RPBE ΔSCF on r2SCAN+rVV10 geometries run on bare Ru(0001) surface, In atom (in ClIn; bonded to Cl, and to 3 Ru of the surface) of reacted InCl3 (split into ClIn (on Ru) and 2 × Cl (on Ru)), coverage 0.99 per nm² (remark: its lab check passed, but had no case like this; its calibration, in a metal, may not carry over; other products may be lower) finished: In 3d5/2 XPS peak position on a Fermi-referenced binding-energy scale calibrated with one measured line = 443.95 eV
harmonic transition-state theory on optB88-vdW//rev-vdW-DF2 run on reaction Ti(N(CH3)2)2(NH3)* → Ti(N(CH3)2)(NH3)* + N(CH3)2* on N/Ti-terminated TiN(100) (remark: the same calculation in rev-vdW-DF2 missed its lab check on barriers; a lower path, on which other bonds change too, may exist) finished: 200 °C forward rate constant, log10(k/s⁻¹) = -4.6, 300 °C forward rate constant, log10(k/s⁻¹) = -1.5, 400 °C forward rate constant, log10(k/s⁻¹) = 0.7, log10 of the reverse reaction rate per site in s⁻¹ at unit coverages and 300 °C = 8.3
B2GP-PLYP-D3(BJ)//ωB97X-D3(BJ) run on gaseous FeF, name: iron monofluoride (remark: not checked against measurements) finished: VDE (anion) = 1.35 eV
LAK ΔSCF on r2SCAN geometries run on monoclinic HfO2(010) between TiN(001) electrodes with 7.5 more O per nm², Hf atom (bonded to 1 F at 2.02 Å and 5 O at 2.02 to 2.19 Å; bonded to the added F; 3.1 Å into the monoclinic HfO2(010) from the electrode's outer plane) at F on O's site (1.6 Å into the monoclinic HfO2(010) from the electrode's outer plane) in a stack (remark: atoms' shifts narrowly missed their lab check; one small model of the interface; the shift's zero is unsure by a few tenths of an eV; the frozen core made Hf's shifts 21% too large in test molecules) finished: ΔE_B(Hf 4f) with respect to the mean E_B 3 to 5.5 Å from the metal in monoclinic HfO2(010) without the defect = 0.24 eV
DFT-r2SCAN run on Ta substituting for Ru at the Σ5 (310)[001] symmetric tilt grain boundary in RuAl with the CsCl structure, substituting on the most open Ru site, one solute atom per 0.84 nm² (remark: not checked against measurements) finished: impurity segregation energy with respect to a substitutional lattice site in bulk RuAl (negative if bound) = -1.32 eV
ωB97M-V//PBE0-D3(BJ) run on gas-phase reaction AlH3(PMe3) → AlH3 + PMe3 (remark: this method missed its lab check) finished: bond-breaking enthalpy at 298 K = 105.4 kJ mol⁻¹, Gibbs free energy change of the reaction at 298 K and 1 bar = 66 kJ mol⁻¹, Gibbs free energy change of the reaction at 500 K and 1 bar = 37 kJ mol⁻¹, Gibbs free energy change of the reaction at 700 K and 1 bar = 10 kJ mol⁻¹
HSE06-D3(BJ)//r2SCAN+rVV10 run on α-cristobalite SiO2(101) with 4.9 Si-H per nm², reaction Si-H* + BuSH → Si-SBu* + H2 (BuSH = butanethiol), 1.63 nm² cell (remark: r2SCAN+rVV10 missed its lab check on barriers) finished: activation energy E_a referenced to the adsorbed state = 2.02 eV, E_TS relative to the separated reactants = 1.53 eV
ωB97X-D3(BJ) run on gaseous AlF3(OMe2), name: (dimethyl ether)trifluoroaluminium finished: Al–F distance (center to ligand) = 1.661 Å, internuclear separation R(Al–O) = 1.902 Å, θ_min(F–Al–F) = 116 degrees, largest ∠F–Al–F = 119 degrees, smallest ∠(F–Al–O) = 100 degrees, maximum F-Al-O angle = 101 degrees